DFT results

r²SCAN gives CeRu₂B₂ (cerium ruthenium boride) (space group Fddd, No. 70) a free-carrier plasma energy without interband screening of 1.51 eV, a lowest of the three principal unscreened plasma energies of 1.18 eV, an absorptance averaged over the solar spectrum in the opaque limit of 47 %, a visible light transmission (VLT) through a 10 nm film of 21 % and an average interband contribution to Im(ε) in the 800–2500 nm range of 29.